Calculated properties

When InSc4N5 (I4/m) is calculated with DFT-PBEsol, the formation energy is -1.59 eV/atom.
We ran DFT-PBE on VMn3O8 (Pmmm) (biaxial ε∥ = +0.5%, (010) plane) and found that its magnetic moment per atom is 0.31 Bohr magnetons per atom.
We ran HSE06@PBE on Ge9Si7 (Pm) and found that its theoretical minimum direct band gap is 0.850 eV.
When zinc-blende SiGe is calculated with DFT-PBEsol, the theoretical minimum direct band gap is 1.578 eV.
We ran DFT-PBEsol on Hf2Ta3C5 (R-3m) and found that its formation energy is -0.85 eV/atom.
When AlPt (R-3m) is calculated with DFT-r2SCAN (remark: doubtful: it includes the strain energy of another functional's geometry), the formation energy is -0.83 eV/atom. When AlPt (P213) is measured, the formation enthalpy is -47.95 kcal/mol (298 K).
We ran DFT-PBE on InAlN2 (P3m1) (uniaxial strain ∥ [0001]: +3%) (remark: doubtful) and found that its εs is 12.3.
When InGaCuO4 (R3m) (+1.5% uniaxial strain along [11-20]) is calculated with DFT-PBE, the density of states within about 0.2 eV of the Fermi energy is 0.268 states/eV per atom, the spin polarization around the Fermi energy is -89.11 %, the highest spin moment of any atom is 0.616 μB, the strain energy per atom is 0.473 meV/atom and the uniaxial stress σ (positive in tension) is 1.021 GPa.